Calculated properties

Compound; Symmetry; Case; Functional; Remark; Result
PdSn3; Cmce, #64; r2SCAN-relaxed structure, b < c < a; GGA-PBEsol; -; "product ρλ of resistivity and mean free path (constant mean free path, along a) 17.0 ×10⁻¹⁶ Ω m²; product ρλ of resistivity and mean free path (constant mean free path, along b) 18.1 ×10⁻¹⁶ Ω m²; product ρλ of resistivity and mean free path (constant mean free path, along c) 18.9 ×10⁻¹⁶ Ω m²; product ρλ of resistivity and mean free path (constant mean free path, from the conductivity's mean over directions) 18.0 ×10⁻¹⁶ Ω m²"
Ni(CO)3 on the Al/Ni-terminated (110) surface of NiAl; -; -; r2SCAN+rVV10//rev-vdW-DF2; the same calculation in rev-vdW-DF2 missed its lab check; formation energy (against Ni(s), CH4(g), H2O(g) and H2(g)) 5.15 eV
gaseous FeCl; -; name: iron monochloride; ωB97M-V//ωB97X-D3(BJ); "the quartet is spin-contaminated, so the true gap may differ much; a ground state's spin is unsure"; electronic energy of the quartet relative to the sextet -0.14 eV
HfSiO4 (amorphous); -; one N2 molecule, most stable site in a single supercell, center 2.97 Å from the nearest unperturbed host atom, shortest guest–host distance d(N–Hf) = 2.65 Å, static; r2SCAN+rVV10; a learned potential made the glass; "Bader charge of the molecule -0.01 e; bond length in the molecule 1.111 Å; largest displacement of an atom of the glass 0.24 Å; strain energy of the glass 0.10 eV"
ordered Ga0.125Al0.875N; Cm, #8; W at an interstitial site (W_i), chemically ordered alloy, growth conditions giving the lowest formation energy, Δμ(W) = 0 eV with respect to elemental W; r2SCAN with HSE06 band edges; "a lower state may be missing; an unsure finite-size correction; not checked against measurements"; "formation energy with Fermi level at valence band top (charge +6) 1.54 eV; formation energy with Fermi level at valence band top (charge +5) 1.24 eV; formation energy with Fermi level at valence band top (charge +4) 1.47 eV; formation energy with Fermi level at valence band top (charge +3) 2.78 eV"
CaAuSn; Imm2, #44; r²SCAN geometry, a < b < c setting; GGA-PBEsol; -; "product ρλ of resistivity and mean free path (constant mean free path, along a) 31.0 ×10⁻¹⁶ Ω m²; product ρλ of resistivity and mean free path (constant mean free path, along b) 16.3 ×10⁻¹⁶ Ω m²; product ρλ of resistivity and mean free path (constant mean free path, along c) 36.0 ×10⁻¹⁶ Ω m²; product ρλ of resistivity and mean free path (constant mean free path, from the conductivity's mean over directions) 24.7 ×10⁻¹⁶ Ω m²"
ferroelectric LiNbO3; -; Y-for-Li substitution (Y_Li); DD-RSH-CAM; -; "transition level above valence band (+2/+1) 5.14 eV; transition level below conduction band (+2/+1) 1.15 eV"
isolated neutral Se–Rb atom pair; -; lowest potential curve found, separated-atom asymptote set to zero; scalar-relativistic PBE0; not checked against measurements; "interaction energy (2.2 Å apart) -0.163 eV; interaction energy (2.4 Å apart) -1.433 eV"
monoclinic HfO2; -; Mo at an interstitial site (Mo_i), spin magnetic moments of 1 and 0 μB in charge states +1 and 0, respectively; r²SCAN; "the spin is unsure; the host also self-traps holes; such values missed their lab check"; emission width at 0 K (hole capture at charge 0) 0.46 eV
Cl-loss channel forming BI⁻ in DEA to gaseous BClI; -; -; PBE0-D3(BJ)//ωB97X-D3(BJ); not checked against measurements; thermochemical threshold energy at 0 K 3.26 eV
La2CuGe6; Amm2, #38; r²SCAN meta-GGA geometry, axes labelled c, a, b from longest to shortest; HSE; -; "product ρλ of resistivity and mean free path (constant mean free path, along a) 22.9 ×10⁻¹⁶ Ω m²; product ρλ of resistivity and mean free path (constant mean free path, along b) 20.2 ×10⁻¹⁶ Ω m²; product ρλ of resistivity and mean free path (constant mean free path, along c) 50.0 ×10⁻¹⁶ Ω m²; product ρλ of resistivity and mean free path (constant mean free path, from the conductivity's mean over directions) 26.5 ×10⁻¹⁶ Ω m²"
decomposition of surface-bound C2H4 to 2 surface-bound CH2 fragments on the Rh(211) facet; -; -; rev-vdW-DF2; -; "C-C distance in the transition state (breaking bond) 1.97 Å; magnitude of the transition state's imaginary frequency (rigid slab) 522 cm-1; net Bader charge on the adsorbate in the transition state -0.29 e; zero-point correction to the forward barrier -0.08 eV"